Formula; Symmetry; Functional; net magnetic moment μ [μB/atom]
monoclinic IrCrCl₆; C2; r2SCAN+U+rVV10; 0.38